Simulation summary

| Crystal | Symmetry | Method | Remark | Highest-frequency Γ mode without LO–TO splitting [cm^-1] |
|---|---|---|---|---|
| N$_{2}$Se$_{3}$O$_{2}$ | C2/c | r2SCAN+D3(BJ) | without LO-TO splitting | 930 |